crystal, symmetry, theory, formation energy referenced to the Cmcm phases of CeNiAl4 and CeNiSi4 [meV per atom]
Ce2Ni2Al3Si5, Cm, PBEsol, -36.83
AlNiCeSi3, Cmcm, PBEsol, -21.79